DFT results

Formula & Symmetry & Method & ΔHf [eV per atom] \\
\hline
Ir2ZnGa & Fm-3m & DFT (r2SCAN) & -0.4 \\
SrAl6Si4 & R-3c & DFT (r2SCAN) & 0.1 \\
Lu7Zr3Sb7 & P4/nmm & r2SCAN+rVV10 & -1.0 \\
Ta7Ga & P4/mmm & DFT (r2SCAN) & -0.1 \\
Fr2NaSbI6 & I4/m & r2SCAN+rVV10 & -1.2 \\
MgNiZnSn & F-43m & DFT (r2SCAN) & 0.0 \\
K3Ag3P2 & R-3m & r2SCAN+rVV10 & -0.4 \\
KNaBi2 & P21/c & r2SCAN+rVV10 & -0.4 \\
CdGa2I8 & P-3 & rev-vdW-DF2 & -0.4 \\
MnP-type RhSb & - & r2SCAN+rVV10 & -0.5 \\
KNaAl2Te4 & P4/mcc & r2SCAN+rVV10 & -0.9 \\
rubidium hafnium chloride & P-3m1 & r2SCAN+rVV10 & -2.4 \\
DyThN2 & R-3m & DFT (r2SCAN) & -1.8 \\
La3ScAl2H18 & P-3 & DFT (r2SCAN) & -0.4 \\
Sr2HgMoO6 & C2/m & DFT (r2SCAN) & -2.3 \\
Ca4Cd3Bi & P4/mmm & DFT (PBE) & -0.5 \\